Computed values

Task: estimate the PBEsol on r²SCAN geometries result for substitutional copper on an niobium site in a-NbN (averaged over the different sites) (remark: not checked against measurements; a learned potential made the glass; some hops differ from the host atom's; only 2 sites gave a value; sites were chosen for an easy hop of the host's atom).
Answer: Eb(solute–V_Nb), neighbouring pair, positive for attraction 0.07 eV